When monoclinic Ra2AsPH2 (space group No. 6) is calculated with HSE06 (remark: doubtful: it includes the strain energy of another functional's geometry), the mixing enthalpy with respect to R3m RaAsH and R3m RaPH is 2.664 meV per atom.